Relaxed structures from a DFT study of an adlayer of MoCp on Si-terminated Mo5Si3(110)

They can include metastable forms and reference structures, such as a clean host or a free molecule. Learned potentials proposed many of the starting structures, and made any amorphous part.

A slab (C15H15Mo53Si40), relaxed in rev-vdW-DF2 with the first 35 atoms held:
123
Lattice="14.0363 0 0 -6.6495 11.9353 0 0 0 27.5" pbc="T T F"
Si 1.071 0.597 6
Si 3.213 1.79 6
Si 5.356 2.984 6
Si 7.498 4.177 6
Si 9.64 5.371 6
Si -2.254 6.564 6
Si -0.111 7.758 6
Si 2.031 8.951 6
Si 4.173 10.145 6
Si 6.316 11.339 6
Mo 5.286 0.589 7.01
Mo 10.893 0.604 7.01
Mo 1.141 2.991 7.01
Mo 9.571 2.977 7.01
Mo -0.181 5.364 7.01
Mo 5.425 5.378 7.01
Mo -4.326 7.765 7.01
Mo 4.104 7.751 7.01
Mo -5.648 10.138 7.01
Mo -0.042 10.152 7.01
Si 8.089 0.597 7.129
Si -1.662 2.984 7.129
Si 2.622 5.371 7.129
Si 6.907 7.758 7.129
Si -2.845 10.145 7.129
Mo 2.634 0.311 8.058
Mo -0.491 0.882 8.058
Mo 6.918 2.699 8.058
Mo 3.793 3.269 8.058
Mo -2.833 5.086 8.058
Mo 8.078 5.656 8.058
Mo 1.451 7.473 8.058
Mo -1.674 8.043 8.058
Mo 5.736 9.86 8.058
Mo 2.611 10.43 8.058
Mo 7.024 0.011 9.428
Mo 9.14 1.194 9.427
Si 4.842 1.392 9.372
Si 1.595 2.188 9.378
Mo 11.321 2.388 9.43
Mo -0.599 3.562 9.43
Si 9.12 3.788 9.384
Si 5.879 4.557 9.38
Mo 1.562 4.797 9.432
Mo 3.684 5.964 9.43
Si -0.636 6.171 9.383
Si -3.879 6.962 9.375
Mo 5.861 7.172 9.418
Mo 7.963 8.341 9.422
Si 3.654 8.549 9.372
Si 0.419 9.336 9.379
Mo -3.899 9.557 9.424
Mo -1.795 10.725 9.418
Si -6.102 10.952 9.383
Si 4.691 11.73 9.377
Mo 2.647 0.295 10.735
Mo 3.783 3.258 10.73
Mo -2.836 5.092 10.738
Mo 5.743 9.836 10.735
Mo 2.628 10.434 10.727
Mo -0.503 0.901 10.775
Mo 6.941 2.682 10.777
Mo 8.059 5.673 10.755
Mo 1.451 7.443 10.774
Mo -1.677 8.07 10.752
Mo 5.271 0.585 11.728
Mo 10.914 0.637 11.735
Mo 1.101 2.988 11.738
Mo 9.57 2.959 11.742
Mo -0.162 5.367 11.746
Mo 5.446 5.413 11.714
Mo 4.122 7.752 11.725
Mo 9.71 7.763 11.721
Mo -5.631 10.106 11.716
Mo -0.086 10.162 11.711
Si 8.146 0.528 11.787
Si -1.702 3.07 11.792
Si 2.651 5.289 11.803
Si 6.903 7.761 11.845
Si -2.846 10.153 11.845
Si 1.134 0.503 12.841
Si 3.198 1.795 12.796
Si 5.282 3.068 12.825
Si 9.649 5.377 12.791
Si -2.262 6.566 12.791
Si 2.003 9.058 12.805
Si 4.18 10.153 12.793
Si 6.357 11.235 12.844
Si 7.475 4.233 12.878
Si -0.155 7.826 12.875
Mo -0.907 1.636 13.589
Mo 7.266 1.875 13.601
Mo 1.943 6.761 13.607
H 0.762 11.049 14.885
H -1.277 4.3 14.96
H 3.111 4.373 15.025
H 10.712 2.594 15.149
H 4.607 6.629 15.07
C 7.374 0.156 15.196
C -1.194 3.252 15.242
H 9.534 0.715 15.262
C 11.749 2.343 15.344
C 2.753 5.372 15.272
C 3.545 6.562 15.291
H 5.171 0.548 15.358
C 6.192 0.914 15.436
C 8.498 1.009 15.398
C 0.007 2.532 15.525
H 1.019 2.926 15.521
C 1.413 5.731 15.618
C 2.692 7.651 15.64
C 12.27 1.06 15.686
H 0.569 5.06 15.715
H 3.001 8.687 15.75
H 11.697 0.149 15.837
C -0.349 1.179 15.811
C 6.586 2.237 15.805
C 8.013 2.299 15.769
C 1.376 7.137 15.849
H 8.615 3.174 16.004
H 0.338 0.38 16.078
H 5.919 3.052 16.074
H 0.503 7.712 16.144

A slab (C15H15Mo53Si40), relaxed in rev-vdW-DF2 with the first 35 atoms held:
123
Lattice="14.0363 0 0 -6.6495 11.9353 0 0 0 27.5" pbc="T T F"
Si 1.071 0.597 6
Si 3.213 1.79 6
Si 5.356 2.984 6
Si 7.498 4.177 6
Si 9.64 5.371 6
Si -2.254 6.564 6
Si -0.111 7.758 6
Si 2.031 8.951 6
Si 4.173 10.145 6
Si 6.316 11.339 6
Mo 5.286 0.589 7.01
Mo 10.893 0.604 7.01
Mo 1.141 2.991 7.01
Mo 9.571 2.977 7.01
Mo -0.181 5.364 7.01
Mo 5.425 5.378 7.01
Mo -4.326 7.765 7.01
Mo 4.104 7.751 7.01
Mo -5.648 10.138 7.01
Mo -0.042 10.152 7.01
Si 8.089 0.597 7.129
Si -1.662 2.984 7.129
Si 2.622 5.371 7.129
Si 6.907 7.758 7.129
Si -2.845 10.145 7.129
Mo 2.634 0.311 8.058
Mo -0.491 0.882 8.058
Mo 6.918 2.699 8.058
Mo 3.793 3.269 8.058
Mo -2.833 5.086 8.058
Mo 8.078 5.656 8.058
Mo 1.451 7.473 8.058
Mo -1.674 8.043 8.058
Mo 5.736 9.86 8.058
Mo 2.611 10.43 8.058
Mo 7.026 0.009 9.43
Mo 9.138 1.194 9.432
Si 4.843 1.391 9.372
Si 1.594 2.186 9.376
Mo 11.32 2.386 9.43
Mo -0.601 3.563 9.429
Si 9.122 3.788 9.383
Si 5.878 4.558 9.38
Mo 1.56 4.796 9.426
Mo 3.683 5.966 9.428
Si -0.635 6.173 9.383
Si -3.877 6.963 9.374
Mo 5.86 7.173 9.418
Mo 7.963 8.342 9.423
Si 3.653 8.55 9.373
Si 0.419 9.335 9.38
Mo -3.898 9.557 9.424
Mo -1.794 10.724 9.418
Si -6.103 10.952 9.383
Si 4.689 11.73 9.379
Mo 2.649 0.293 10.735
Mo 3.783 3.256 10.726
Mo 11.198 5.091 10.737
Mo 5.743 9.837 10.735
Mo 2.627 10.434 10.732
Mo -0.5 0.903 10.774
Mo 6.943 2.679 10.774
Mo 8.057 5.677 10.751
Mo 1.451 7.446 10.778
Mo -1.675 8.067 10.756
Mo 5.276 0.575 11.725
Mo 10.915 0.636 11.737
Mo 1.1 2.989 11.735
Mo 9.561 2.962 11.744
Mo -0.164 5.358 11.743
Mo 5.439 5.421 11.712
Mo -4.325 7.764 11.72
Mo 4.117 7.761 11.727
Mo -5.628 10.108 11.716
Mo -0.081 10.152 11.716
Si 8.142 0.527 11.803
Si -1.709 3.066 11.791
Si 2.648 5.285 11.785
Si 6.902 7.764 11.846
Si -2.843 10.151 11.845
Si 1.137 0.508 12.846
Si 3.203 1.79 12.792
Si 5.28 3.063 12.805
Si 9.644 5.38 12.79
Si -2.262 6.56 12.792
Si 2 9.056 12.827
Si 4.179 10.159 12.797
Si 6.362 11.235 12.84
Si 7.465 4.25 12.871
Si -0.144 7.807 12.882
Mo 13.119 1.63 13.588
Mo 7.267 1.906 13.605
Mo 1.97 6.739 13.602
H 11.092 3.408 14.945
H 4.257 5.18 14.882
H 2.151 11.673 15.033
H -0.541 11.43 15.058
C 11.915 2.756 15.232
H -0.393 4.165 15.162
C 3.385 5.751 15.195
C 6.669 0.397 15.286
C 8.092 0.529 15.276
C -0.759 3.161 15.35
H 1.791 4.189 15.253
C 2.074 5.228 15.393
C 3.346 7.153 15.441
H 4.187 7.838 15.366
H 10.956 0.735 15.495
C 11.846 1.357 15.508
C 6.114 1.664 15.631
C 8.411 1.879 15.625
H 5.054 1.884 15.728
C 0.016 2.016 15.697
H 9.402 2.305 15.728
C 13.166 0.902 15.807
C 7.188 2.577 15.848
C 1.219 6.308 15.768
C 2.009 7.498 15.81
H 1.09 1.989 15.86
H 0.159 6.244 16.001
H 7.094 3.619 16.143
H 1.656 8.489 16.084
H 6.796 11.822 16.074

A slab (C20H20Mo54Si40), relaxed in rev-vdW-DF2 with the first 35 atoms held:
134
Lattice="14.0363 0 0 -6.6495 11.9353 0 0 0 27.5" pbc="T T F"
Si 1.071 0.597 6
Si 3.213 1.79 6
Si 5.356 2.984 6
Si 7.498 4.177 6
Si 9.64 5.371 6
Si -2.254 6.564 6
Si -0.111 7.758 6
Si 2.031 8.951 6
Si 4.173 10.145 6
Si 6.316 11.339 6
Mo 5.286 0.589 7.01
Mo 10.893 0.604 7.01
Mo 1.141 2.991 7.01
Mo 9.571 2.977 7.01
Mo -0.181 5.364 7.01
Mo 5.425 5.378 7.01
Mo -4.326 7.765 7.01
Mo 4.104 7.751 7.01
Mo -5.648 10.138 7.01
Mo -0.042 10.152 7.01
Si 8.089 0.597 7.129
Si -1.662 2.984 7.129
Si 2.622 5.371 7.129
Si 6.907 7.758 7.129
Si -2.845 10.145 7.129
Mo 2.634 0.311 8.058
Mo -0.491 0.882 8.058
Mo 6.918 2.699 8.058
Mo 3.793 3.269 8.058
Mo -2.833 5.086 8.058
Mo 8.078 5.656 8.058
Mo 1.451 7.473 8.058
Mo -1.674 8.043 8.058
Mo 5.736 9.86 8.058
Mo 2.611 10.43 8.058
Mo 7.038 0 9.426
Mo 9.149 1.182 9.43
Si 4.84 1.401 9.378
Si 1.589 2.172 9.377
Mo 11.312 2.411 9.417
Mo -0.605 3.582 9.432
Si 9.115 3.796 9.387
Si 5.881 4.584 9.373
Mo 1.573 4.788 9.422
Mo 3.672 5.955 9.421
Si -0.636 6.158 9.374
Si -3.869 6.945 9.387
Mo 5.849 7.16 9.432
Mo 7.97 8.33 9.417
Si 3.656 8.57 9.377
Si 0.406 9.341 9.378
Mo -3.905 9.56 9.429
Mo -1.794 10.742 9.428
Si 7.939 10.933 9.369
Si 4.693 11.744 9.369
Mo 13.543 0.873 10.726
Mo 6.903 2.705 10.729
Mo 3.774 3.292 10.742
Mo 1.472 7.453 10.744
Mo -1.657 8.038 10.729
Mo 5.74 9.869 10.725
Mo 2.648 0.294 10.771
Mo 11.191 5.071 10.792
Mo 8.091 5.67 10.792
Mo 2.597 10.448 10.771
Mo 5.263 0.558 11.731
Mo 10.865 0.583 11.733
Mo 1.15 3.039 11.708
Mo 9.608 2.968 11.738
Mo -0.187 5.391 11.741
Mo 5.429 5.354 11.74
Mo 4.094 7.703 11.71
Mo 9.673 7.77 11.739
Mo -5.619 10.155 11.732
Mo -0.02 10.185 11.731
Si 8.038 0.678 11.788
Si 12.38 2.88 11.782
Si 6.898 7.858 11.78
Si -2.797 10.061 11.789
Si 2.622 5.372 11.853
Si 1.003 0.694 12.835
Si 5.351 2.96 12.797
Si 7.53 4.061 12.838
Si -2.285 6.684 12.838
Si -0.105 7.785 12.798
Si 4.246 10.045 12.833
Si 6.318 11.338 12.803
Si 3.176 1.88 12.858
Si 2.069 8.871 12.863
Si 9.647 5.366 13.053
Mo -2.206 4.362 13.623
Mo 7.474 6.384 13.62
Mo 2.231 11.219 13.593
Mo -3.62 11.471 13.591
H 8.693 2.001 14.893
H 0.54 3.904 14.888
H 4.768 6.985 14.912
H -3.249 8.785 14.914
H 12.825 1.85 14.979
H 6.627 8.938 14.998
H 6.561 0.421 15.194
C 8.725 0.961 15.212
C -1.432 2.885 15.242
C -0.503 3.97 15.187
C 5.808 6.861 15.203
C -3.347 9.825 15.22
H -1.226 10.513 15.179
C 6.796 7.892 15.255
C 7.588 0.115 15.365
H 10.922 0.533 15.44
C -2.268 10.748 15.359
C 9.893 0.188 15.481
H -5.565 10.109 15.465
C -4.562 10.522 15.492
H 5.941 4.667 15.629
C -1.189 5.155 15.579
C 6.429 5.637 15.579
H -0.754 6.15 15.632
C 3.836 0.081 15.716
C 11.349 3.401 15.69
C 8.026 7.303 15.683
C 1.401 10.75 15.728
H 8.967 7.821 15.842
C 2.826 10.798 15.813
C -4.232 11.874 15.81
H 4.394 0.996 15.897
H 10.445 2.829 15.863
C -2.534 4.804 15.901
C 7.796 5.91 15.889
H 0.787 9.875 15.923
H 1.714 0.721 16.083
H 3.477 9.973 16.088
H 8.521 5.179 16.233
H 10.74 5.489 16.26

A slab (C20H20Mo54Si40), relaxed in rev-vdW-DF2 with the first 35 atoms held:
134
Lattice="14.0363 0 0 -6.6495 11.9353 0 0 0 27.5" pbc="T T F"
Si 1.071 0.597 6
Si 3.213 1.79 6
Si 5.356 2.984 6
Si 7.498 4.177 6
Si 9.64 5.371 6
Si -2.254 6.564 6
Si -0.111 7.758 6
Si 2.031 8.951 6
Si 4.173 10.145 6
Si 6.316 11.339 6
Mo 5.286 0.589 7.01
Mo 10.893 0.604 7.01
Mo 1.141 2.991 7.01
Mo 9.571 2.977 7.01
Mo -0.181 5.364 7.01
Mo 5.425 5.378 7.01
Mo -4.326 7.765 7.01
Mo 4.104 7.751 7.01
Mo -5.648 10.138 7.01
Mo -0.042 10.152 7.01
Si 8.089 0.597 7.129
Si -1.662 2.984 7.129
Si 2.622 5.371 7.129
Si 6.907 7.758 7.129
Si -2.845 10.145 7.129
Mo 2.634 0.311 8.058
Mo -0.491 0.882 8.058
Mo 6.918 2.699 8.058
Mo 3.793 3.269 8.058
Mo -2.833 5.086 8.058
Mo 8.078 5.656 8.058
Mo 1.451 7.473 8.058
Mo -1.674 8.043 8.058
Mo 5.736 9.86 8.058
Mo 2.611 10.43 8.058
Mo 7.026 0.022 9.427
Mo 9.147 1.186 9.429
Si 4.829 1.395 9.377
Si 1.58 2.189 9.375
Mo 11.325 2.385 9.414
Mo -0.596 3.564 9.432
Si 9.128 3.777 9.37
Si 5.887 4.568 9.377
Mo 1.572 4.789 9.424
Mo 3.673 5.952 9.424
Si -0.641 6.174 9.377
Si 10.152 6.966 9.369
Mo 5.841 7.178 9.431
Mo 7.956 8.358 9.415
Si 3.665 8.553 9.375
Si 0.417 9.347 9.377
Mo -3.902 9.556 9.429
Mo -1.781 10.72 9.428
Si 7.929 10.957 9.387
Si 4.702 11.721 9.387
Mo 2.638 0.329 10.729
Mo 3.789 3.297 10.745
Mo 11.194 5.087 10.726
Mo 8.088 5.656 10.726
Mo 1.458 7.444 10.743
Mo 2.608 10.413 10.73
Mo 13.529 0.881 10.791
Mo 6.924 2.679 10.77
Mo -1.679 8.063 10.769
Mo 5.752 9.863 10.791
Mo 5.329 0.598 11.732
Mo 10.901 0.641 11.736
Mo 1.161 2.964 11.748
Mo 9.544 2.96 11.731
Mo -0.136 5.343 11.709
Mo 5.381 5.397 11.71
Mo -4.3 7.784 11.73
Mo 4.086 7.776 11.747
Mo -0.082 10.142 11.733
Mo 8.378 10.102 11.736
Si 8.126 0.506 11.79
Si 12.293 3.044 11.775
Si 6.984 7.698 11.776
Si -2.883 10.235 11.79
Si 2.623 5.371 11.857
Si 1.159 0.499 12.844
Si 3.242 1.779 12.801
Si 7.461 4.284 12.827
Si 9.641 5.372 12.801
Si -2.216 6.462 12.826
Si 2.006 8.961 12.801
Si 4.09 10.242 12.846
Si 5.306 3.067 12.864
Si -0.056 7.67 12.86
Si 6.315 11.346 13.042
Mo -0.774 1.798 13.62
Mo 7.375 1.955 13.591
Mo -2.117 8.79 13.591
Mo 6.034 8.959 13.621
H -0.833 4.604 14.825
H 6.038 6.159 14.843
H 9.926 1.227 15.036
H 1.379 11.284 14.957
H -2.757 11.399 14.956
H -4.65 9.513 15.06
C 7.866 0.389 15.237
C -0.806 3.57 15.163
C 6.05 7.195 15.175
C -2.591 10.36 15.237
C 8.882 1.389 15.287
H 1.393 3.14 15.283
H 11.063 3.062 15.31
H 8.237 7.641 15.261
H 3.869 7.692 15.343
C -3.604 9.356 15.301
C 12.096 2.748 15.419
C 0.368 2.797 15.395
C 4.907 8.005 15.431
C 7.216 7.985 15.397
H 5.655 0.522 15.639
C 6.623 1.006 15.575
C 8.269 2.625 15.647
C -1.343 9.746 15.562
H -0.375 10.232 15.612
C -2.983 8.124 15.659
C -0.042 1.496 15.818
C 12.565 1.46 15.819
C 6.874 2.386 15.837
H 8.77 3.583 15.764
H -3.482 7.166 15.787
C -1.587 8.366 15.831
C 5.366 9.296 15.834
C 6.794 9.289 15.8
H 11.949 0.613 16.107
H 0.621 0.682 16.099
H 6.134 3.124 16.134
H -0.841 7.632 16.123
H 4.734 10.131 16.125
H 7.44 10.121 16.065

A slab (C20H20Mo54Si40), relaxed in rev-vdW-DF2 with the first 35 atoms held:
134
Lattice="14.0363 0 0 -6.6495 11.9353 0 0 0 27.5" pbc="T T F"
Si 1.071 0.597 6
Si 3.213 1.79 6
Si 5.356 2.984 6
Si 7.498 4.177 6
Si 9.64 5.371 6
Si -2.254 6.564 6
Si -0.111 7.758 6
Si 2.031 8.951 6
Si 4.173 10.145 6
Si 6.316 11.339 6
Mo 5.286 0.589 7.01
Mo 10.893 0.604 7.01
Mo 1.141 2.991 7.01
Mo 9.571 2.977 7.01
Mo -0.181 5.364 7.01
Mo 5.425 5.378 7.01
Mo -4.326 7.765 7.01
Mo 4.104 7.751 7.01
Mo -5.648 10.138 7.01
Mo -0.042 10.152 7.01
Si 8.089 0.597 7.129
Si -1.662 2.984 7.129
Si 2.622 5.371 7.129
Si 6.907 7.758 7.129
Si -2.845 10.145 7.129
Mo 2.634 0.311 8.058
Mo -0.491 0.882 8.058
Mo 6.918 2.699 8.058
Mo 3.793 3.269 8.058
Mo -2.833 5.086 8.058
Mo 8.078 5.656 8.058
Mo 1.451 7.473 8.058
Mo -1.674 8.043 8.058
Mo 5.736 9.86 8.058
Mo 2.611 10.43 8.058
Mo 7.026 0.021 9.426
Mo 9.147 1.188 9.43
Si 4.829 1.396 9.376
Si 1.579 2.188 9.374
Mo 11.325 2.384 9.417
Mo -0.597 3.565 9.431
Si 9.129 3.777 9.37
Si 5.887 4.567 9.376
Mo 1.571 4.789 9.423
Mo 3.673 5.953 9.423
Si -0.643 6.174 9.376
Si 10.151 6.965 9.37
Mo 5.841 7.177 9.431
Mo 7.955 8.358 9.418
Si 3.666 8.554 9.374
Si 0.415 9.346 9.376
Mo -3.902 9.554 9.43
Mo -1.782 10.721 9.426
Si -6.106 10.957 9.387
Si 4.701 11.72 9.388
Mo 2.637 0.328 10.729
Mo 3.788 3.296 10.743
Mo 11.192 5.087 10.726
Mo 8.087 5.655 10.726
Mo 1.457 7.445 10.743
Mo 2.607 10.413 10.729
Mo 13.527 0.881 10.791
Mo 6.923 2.68 10.771
Mo -1.678 8.063 10.771
Mo 5.755 9.86 10.791
Mo 5.327 0.595 11.73
Mo 10.905 0.641 11.737
Mo 1.159 2.971 11.742
Mo 9.539 2.963 11.733
Mo -0.135 5.347 11.708
Mo 5.38 5.394 11.708
Mo -4.295 7.78 11.734
Mo 4.085 7.769 11.741
Mo -0.082 10.147 11.73
Mo 8.375 10.102 11.738
Si 8.129 0.509 11.787
Si 12.292 3.046 11.78
Si 6.986 7.696 11.783
Si -2.884 10.233 11.788
Si 2.622 5.37 11.854
Si 1.155 0.507 12.837
Si 3.24 1.78 12.799
Si 7.452 4.289 12.836
Si 9.64 5.371 12.802
Si -2.208 6.452 12.834
Si 2.006 8.96 12.798
Si 4.09 10.235 12.835
Si 5.304 3.061 12.863
Si -0.059 7.68 12.863
Si 6.315 11.342 13.053
Mo -0.782 1.791 13.62
Mo 7.382 1.957 13.592
Mo -2.137 8.783 13.592
Mo 6.029 8.96 13.621
H 9.536 0.299 14.904
H 0.185 4.399 14.893
H 5.017 6.375 14.904
H -4.291 10.439 14.905
H 11.571 3.899 14.985
H 7.678 6.826 14.989
C 8.683 0.899 15.216
C -1.678 3.192 15.245
C -0.275 3.46 15.19
C 5.496 7.306 15.197
C 6.904 7.548 15.248
C -3.439 9.837 15.217
H -1.79 11.339 15.188
H 0.387 11.33 15.18
C 7.348 0.419 15.359
C -2.104 10.316 15.363
C 8.681 2.299 15.489
H 9.537 2.966 15.458
H -4.295 7.77 15.451
C -3.439 8.436 15.486
H 1.493 2.157 15.626
C 0.413 2.275 15.576
C 4.83 8.504 15.581
H 3.753 8.641 15.635
C 6.518 1.521 15.72
C 12.183 1.844 15.686
C 7.104 8.895 15.685
C -1.275 9.212 15.722
C 7.344 2.682 15.813
C -2.102 8.051 15.811
H 8.058 9.382 15.85
C -0.559 1.28 15.894
H 11.237 1.34 15.853
H 5.447 1.49 15.906
H -0.204 9.241 15.91
C 5.821 9.482 15.894
H 7.014 3.68 16.089
H -1.774 7.052 16.084
H 13.695 0.276 16.247
H 5.622 10.491 16.245

A slab (C20H20Mo54Si40), relaxed in rev-vdW-DF2 with the first 35 atoms held:
134
Lattice="14.0363 0 0 -6.6495 11.9353 0 0 0 27.5" pbc="T T F"
Si 1.071 0.597 6
Si 3.213 1.79 6
Si 5.356 2.984 6
Si 7.498 4.177 6
Si 9.64 5.371 6
Si -2.254 6.564 6
Si -0.111 7.758 6
Si 2.031 8.951 6
Si 4.173 10.145 6
Si 6.316 11.339 6
Mo 5.286 0.589 7.01
Mo 10.893 0.604 7.01
Mo 1.141 2.991 7.01
Mo 9.571 2.977 7.01
Mo -0.181 5.364 7.01
Mo 5.425 5.378 7.01
Mo -4.326 7.765 7.01
Mo 4.104 7.751 7.01
Mo -5.648 10.138 7.01
Mo -0.042 10.152 7.01
Si 8.089 0.597 7.129
Si -1.662 2.984 7.129
Si 2.622 5.371 7.129
Si 6.907 7.758 7.129
Si -2.845 10.145 7.129
Mo 2.634 0.311 8.058
Mo -0.491 0.882 8.058
Mo 6.918 2.699 8.058
Mo 3.793 3.269 8.058
Mo -2.833 5.086 8.058
Mo 8.078 5.656 8.058
Mo 1.451 7.473 8.058
Mo -1.674 8.043 8.058
Mo 5.736 9.86 8.058
Mo 2.611 10.43 8.058
Mo 9.148 1.183 9.429
Si 4.841 1.402 9.378
Si 1.589 2.173 9.378
Mo 11.31 2.41 9.413
Mo -0.606 3.582 9.433
Si 9.116 3.798 9.387
Si 5.88 4.584 9.375
Mo 1.573 4.787 9.423
Mo 3.671 5.955 9.423
Si -0.634 6.158 9.375
Si -3.87 6.945 9.386
Mo 5.849 7.159 9.432
Mo 7.97 8.33 9.417
Si 3.655 8.569 9.378
Si 0.404 9.34 9.378
Mo -3.904 9.559 9.429
Mo -1.795 10.743 9.429
Si 7.939 10.934 9.368
Si 4.692 11.743 9.369
Mo 0.389 11.934 9.428
Mo 13.541 0.872 10.725
Mo 6.902 2.705 10.731
Mo 3.772 3.293 10.742
Mo 1.472 7.451 10.743
Mo -1.655 8.038 10.729
Mo 5.741 9.867 10.725
Mo 2.647 0.292 10.769
Mo 11.19 5.076 10.792
Mo 8.091 5.668 10.793
Mo 2.597 10.449 10.769
Mo 5.258 0.561 11.734
Mo 10.863 0.587 11.73
Mo 1.142 3.041 11.71
Mo 9.606 2.964 11.736
Mo -0.195 5.397 11.748
Mo 5.432 5.351 11.743
Mo 4.097 7.7 11.71
Mo 9.676 7.772 11.739
Mo -5.618 10.148 11.729
Mo -0.016 10.185 11.732
Si 8.034 0.677 11.793
Si 12.375 2.88 11.773
Si 6.897 7.852 11.778
Si -2.795 10.063 11.793
Si 2.62 5.371 11.856
Si 1.002 0.684 12.825
Si 5.35 2.961 12.8
Si 7.535 4.06 12.847
Si -2.29 6.692 12.849
Si -0.106 7.788 12.801
Si 4.246 10.052 12.825
Si 6.316 11.337 12.801
Si 3.167 1.888 12.855
Si 2.075 8.862 12.859
Si 9.653 5.362 13.043
Mo -2.194 4.361 13.621
Mo 7.484 6.388 13.623
Mo 2.221 11.202 13.591
Mo -3.613 11.485 13.59
H 0.235 2.949 14.832
H 5.074 7.806 14.852
H 7.047 1.229 14.97
H 9.664 1.78 15.048
H -1.753 9.555 14.963
H -4.362 8.975 15.074
C 7.829 0.522 15.243
C -0.667 3.456 15.167
C 5.979 7.301 15.182
H 7.462 8.97 15.237
C -2.54 10.255 15.241
C 9.224 0.821 15.295
H 11.887 1.787 15.252
H -0.002 5.592 15.34
C -3.93 9.941 15.31
C 12.103 2.843 15.39
C -0.793 4.851 15.428
H 5.318 5.166 15.376
C 7.248 7.915 15.387
C 6.109 5.908 15.451
H 5.193 0.262 15.596
H 0.079 10.531 15.632
C 1.013 11.077 15.573
C -2.385 11.64 15.555
C -4.635 11.129 15.663
C 3.269 11.563 15.65
C 2.97 0.242 15.825
C 11.189 3.86 15.803
C -2.138 5.099 15.839
C 7.459 5.662 15.846
C 8.168 6.901 15.793
C 2.304 10.528 15.832
H -5.71 11.223 15.794
H 4.345 11.458 15.77
H 9.214 7.045 16.049
H 2.753 1.267 16.111
H 10.147 3.717 16.074
H 7.869 4.7 16.143
H -2.543 6.063 16.137
H 2.514 9.502 16.124

A slab (C25H25Mo55Si40), relaxed in rev-vdW-DF2 with the first 35 atoms held:
145
Lattice="14.0363 0 0 -6.6495 11.9353 0 0 0 27.5" pbc="T T F"
Si 1.071 0.597 6
Si 3.213 1.79 6
Si 5.356 2.984 6
Si 7.498 4.177 6
Si 9.64 5.371 6
Si -2.254 6.564 6
Si -0.111 7.758 6
Si 2.031 8.951 6
Si 4.173 10.145 6
Si 6.316 11.339 6
Mo 5.286 0.589 7.01
Mo 10.893 0.604 7.01
Mo 1.141 2.991 7.01
Mo 9.571 2.977 7.01
Mo -0.181 5.364 7.01
Mo 5.425 5.378 7.01
Mo -4.326 7.765 7.01
Mo 4.104 7.751 7.01
Mo -5.648 10.138 7.01
Mo -0.042 10.152 7.01
Si 8.089 0.597 7.129
Si -1.662 2.984 7.129
Si 2.622 5.371 7.129
Si 6.907 7.758 7.129
Si -2.845 10.145 7.129
Mo 2.634 0.311 8.058
Mo -0.491 0.882 8.058
Mo 6.918 2.699 8.058
Mo 3.793 3.269 8.058
Mo -2.833 5.086 8.058
Mo 8.078 5.656 8.058
Mo 1.451 7.473 8.058
Mo -1.674 8.043 8.058
Mo 5.736 9.86 8.058
Mo 2.611 10.43 8.058
Mo 7.042 0 9.428
Mo 9.152 1.184 9.423
Si 4.849 1.391 9.37
Si 1.601 2.174 9.376
Mo 11.315 2.412 9.419
Mo -0.6 3.579 9.418
Si 9.126 3.798 9.384
Si 5.87 4.58 9.367
Mo 1.565 4.788 9.425
Mo 3.678 5.972 9.412
Si -0.625 6.167 9.378
Si -3.872 6.952 9.384
Mo 5.854 7.167 9.426
Mo 7.974 8.336 9.416
Si 3.641 8.566 9.39
Si 0.408 9.336 9.385
Mo -3.898 9.566 9.439
Mo -1.789 10.735 9.438
Si 7.937 10.933 9.371
Si 4.691 11.743 9.363
Mo -0.492 0.882 10.725
Mo 6.917 2.704 10.724
Mo 3.804 3.262 10.729
Mo -1.676 8.028 10.749
Mo 5.725 9.87 10.727
Mo 2.653 0.283 10.766
Mo -2.82 5.1 10.772
Mo 8.072 5.658 10.77
Mo 1.449 7.466 10.766
Mo 2.609 10.455 10.773
Mo 5.267 0.57 11.731
Mo 10.868 0.585 11.717
Mo 1.125 3.047 11.706
Mo 9.622 2.977 11.73
Mo 5.482 5.383 11.741
Mo 4.121 7.712 11.732
Mo 9.667 7.783 11.732
Mo -5.617 10.164 11.735
Mo -0.009 10.194 11.74
Si 8.053 0.688 11.793
Si -1.622 2.92 11.764
Si 2.724 5.313 11.758
Mo -0.174 5.376 11.772
Si 6.893 7.865 11.768
Si -2.794 10.077 11.839
Si 1 0.706 12.816
Si 3.178 1.894 12.832
Si 5.366 2.967 12.801
Si 6.322 11.337 12.796
Si 7.534 4.062 12.87
Si -2.292 6.636 12.893
Si -0.17 7.853 12.854
Si 4.23 10.096 12.866
Si 9.638 5.393 12.959
Si 2.063 8.9 12.952
Mo 11.669 4.24 13.639
Mo 7.536 6.423 13.609
Mo 1.821 6.574 13.601
Mo 2.158 11.21 13.632
Mo -3.645 11.536 13.644
H 10.447 1.68 14.467
H -0.932 1.811 14.791
H 3.8 4.665 14.84
H 5.535 8.286 14.841
H 6.306 0.261 14.922
H 1.235 3.941 14.894
H 8.083 9.039 14.926
C 10.974 2.484 14.96
C 12.386 2.566 15.108
C 1.61 4.912 15.204
C 2.979 5.303 15.166
C 6.358 7.659 15.179
C 7.72 8.069 15.237
H 8.44 1.812 15.269
H -3.838 9.037 15.332
C 0.626 11.852 15.261
C 8.426 0.737 15.418
H -1.508 10.314 15.399
C 10.399 3.674 15.493
H 9.341 3.905 15.515
H 0.361 9.632 15.458
C -3.722 10.104 15.49
C 1.005 10.504 15.521
C -2.473 10.787 15.521
C 0.841 6.04 15.628
C 6.296 6.288 15.578
C 3.057 6.667 15.584
C 3.917 0.241 15.706
H 5.415 5.666 15.662
H -0.238 6.098 15.723
C 8.503 6.958 15.668
H 3.952 7.267 15.68
H -5.827 10.888 15.689
C -4.757 11.071 15.656
C 2.506 0.414 15.797
H 4.649 1.04 15.788
C -1.357 3.798 15.756
H 9.581 6.944 15.81
C 2.873 11.832 15.783
C 7.615 5.866 15.899
C 1.741 7.11 15.889
C 2.393 10.496 15.857
H 10.54 0.208 15.996
H 1.988 1.356 15.959
C 11.459 4.488 15.991
H -0.381 4.108 16.094
H 2.992 9.63 16.122
H 7.875 4.888 16.289
H 1.466 8.078 16.286
H -2.683 5.451 16.485
